Calculated properties

Q: What does PBE give for the (001) face of NiAl in Pmmn, #59 (10.2 Å film)?
A: The DOS within ~0.2 eV of EF is 0.588 states/eV per atom.

Task: estimate the PBEsol result for CoNiSi2 in Pmc21, #26.
Answer: DOS within ~0.2 eV of EF 0.331 states/eV per atom

Task: estimate the PBE result for the (11-20) face of TaCu in P-6m2, #187 (5.6 Å film).
Answer: DOS within ~0.2 eV of EF 1.143 states/eV per atom

Task: estimate the PBE result for the (001) face of CrB-type CaSi in Cmcm, #63 (7.7 Å film).
Answer: DOS within ~0.2 eV of EF 0.477 states/eV per atom

Q: What does revPBE give for the (001) face of rock-salt HfN in Fm-3m, #225 (11.3 Å film)?
A: The DOS within ~0.2 eV of EF is 0.325 states/eV per atom.

Task: estimate the r²SCAN result for the (110) surface of L10 IrV in P4/mmm (11.5 Å film).
Answer: DOS within ~0.2 eV of EF 1.033 states/eV per atom

Q: What does r²SCAN give for the (001) face of YbSi in Cmcm, #63 (9.6 Å film)?
A: The DOS within ~0.2 eV of EF is 0.241 states/eV per atom.

Task: estimate the PBE result for the (100) surface of rutile VO2 in P42/mnm (9.2 Å film).
Answer: DOS within ~0.2 eV of EF 0.406 states/eV per atom, electron spin polarization in an energy window around EF 98.80 % and largest on-site spin moment 1.349 Bohr magnetons

Task: estimate the PBE result for a (110)-oriented film of CoSi2 (about 8 Å thick).
Answer: DOS within ~0.2 eV of EF 0.658 states/eV per atom

Task: estimate the PBE result for RuNiSi4 in P4/mmm.
Answer: DOS within ~0.2 eV of EF 0.362 states/eV per atom, isotropic shear modulus μ (Hill approximation) 43.17 GPa, VRH-averaged elastic modulus E 118.6 GPa, elastic stiffness constant C11 205.5 GPa, elastic stiffness constant C12 111.1 GPa and elastic stiffness constant C13 144.0 GPa

Q: What does PBE give for the (11-20) face of rhombohedral Sb in R-3m, #166 (8.8 Å film)?
A: The DOS within ~0.2 eV of EF is 0.223 states/eV per atom.

Task: estimate the PBEsol result for VFeCoSi in F-43m.
Answer: DOS within ~0.2 eV of EF 0.531 states/eV per atom, average band velocity magnitude at EF 2.032 10⁵ m/s, electron spin polarization in an energy window around EF 82.17 % and largest on-site spin moment 0.978 Bohr magnetons

Q: What does LDA (VWN) give for the (100) face of Hg2In in I4/mmm, #139 (3.7 Å film)?
A: The DOS within ~0.2 eV of EF is 0.569 states/eV per atom.

Task: estimate the PBE result for the (11-20) face of ZrWN2 in P-6m2, #187 (5.5 Å film).
Answer: DOS within ~0.2 eV of EF 0.211 states/eV per atom

Q: What does r²SCAN give for CsCl-type AgCd?
A: The DOS within ~0.2 eV of EF is 0.241 states/eV per atom and the average band velocity magnitude at EF is 16.11 10⁵ m/s.

Task: estimate the r²SCAN result for a (111)-oriented film of Ir2P (about 10 Å thick, with Ni for the outermost Ir).
Answer: DOS within ~0.2 eV of EF 0.374 states/eV per atom

Q: What does LDA give for an ultrathin sheet of ZrSnS2Se2 in Pm, #6 (1 layer)?
A: The DOS within ~0.2 eV of EF is 0.191 states/eV per atom.

Task: estimate the r²SCAN result for a (100)-oriented film of TiGa3 (about 8 Å thick).
Answer: DOS within ~0.2 eV of EF 0.648 states/eV per atom

Task: estimate the LDA result for the (110) face of Fe3CoB2 in Fmm2, #42 (5.3 Å film).
Answer: DOS within ~0.2 eV of EF 0.874 states/eV per atom, electron spin polarization in an energy window around EF -37.74 % and largest on-site spin moment 2.304 Bohr magnetons

Q: What does LDA give for the (010) face of CoPtAl2 in Pmc21, #26 (10.3 Å film)?
A: The DOS within ~0.2 eV of EF is 0.745 states/eV per atom.

Q: What does PBE+D3(BJ) give for an ultrathin sheet of ZrTe2 in P-3m1, #164 (3 layers)?
A: The DOS within ~0.2 eV of EF is 0.330 states/eV per atom.

Task: estimate the RPBE result for the (100) face of CuMgS2 in C2/m, #12 (13.3 Å film).
Answer: DOS within ~0.2 eV of EF 0.453 states/eV per atom

Task: estimate the PBEsol result for Ru2GeSi in P4/mmm.
Answer: DOS within ~0.2 eV of EF 0.167 states/eV per atom, isotropic shear modulus μ (Hill approximation) 102.1 GPa, VRH-averaged elastic modulus E 270.4 GPa, elastic stiffness constant C11 479.8 GPa, elastic stiffness constant C12 138.5 GPa and elastic stiffness constant C13 149.4 GPa

Task: estimate the LDA result for the (100) face of PdNiSi2 in P21, #4 (13.5 Å film).
Answer: DOS within ~0.2 eV of EF 0.390 states/eV per atom

Task: estimate the PBE result for a (001)-oriented film of MnTe2 (about 8 Å thick, with Sn for the outermost Mn).
Answer: DOS within ~0.2 eV of EF 0.515 states/eV per atom, electron spin polarization in an energy window around EF 10.13 % and largest on-site spin moment 3.051 Bohr magnetons

Q: What does LDA give for the (110) surface of MgSnS2 in P4/mmm (11.2 Å film)?
A: The DOS within ~0.2 eV of EF is 0.021 states/eV per atom.

Task: estimate the LDA result for the (100) face of TiMo6 in C2/m, #12 (8.9 Å film).
Answer: DOS within ~0.2 eV of EF 0.729 states/eV per atom

Q: What does PBEsol give for MoAs in I41md, #109?
A: The DOS within ~0.2 eV of EF is 0.705 states/eV per atom and the average band velocity magnitude at EF is 3.414 10⁵ m/s.

Task: estimate the LDA result for NbWS4 in Cm, #8.
Answer: DOS within ~0.2 eV of EF 0.461 states/eV per atom

Q: What does PBEsol give for the (11-20) surface of In2GaTe2Se in P3m1 (4.2 Å film)?
A: The DOS within ~0.2 eV of EF is 0.299 states/eV per atom.

Task: estimate the PBE result for the (11-20) surface of PtCoO2 in R-3m (8.4 Å film).
Answer: DOS within ~0.2 eV of EF 0.525 states/eV per atom

Task: estimate the r2SCAN+SOC result for an ultrathin sheet of TaWS4 in Pmma, #51 (4 layers).
Answer: DOS within ~0.2 eV of EF 0.384 states/eV per atom